Calculated properties

- O-loss channel forming WOF⁻ in DEA to gaseous WO2F: CCSD(T)//ωB97X-D3(BJ) (remark: not checked against measurements; some of this molecule's thresholds have a large triples correction; a ground state's spin is unsure) thermochemical threshold energy at 0 K 5.29 eV
- gas-phase dissociative electron attachment e⁻ + nPrCHO → CH2CH2CHO + CH3⁻, parent molecule: butanal: CCSD(T)//ωB97X-D3(BJ) (remark: not checked against measurements) thermochemical threshold energy at 0 K 3.71 eV
- dissociative (e,2e) reaction of gas-phase CFBrI2 leading to neutral CFI2 and the Br⁺ ion: ωB97M-V//ωB97X-D3(BJ) thermochemical threshold energy at 0 K 14.14 eV
- SiCl2⁻ formation through loss of neutral NH2 in DEA to gaseous SiCl2(NH2): CCSD(T)//ωB97X-D3(BJ) (remark: not checked against measurements) thermochemical threshold energy at 0 K 1.56 eV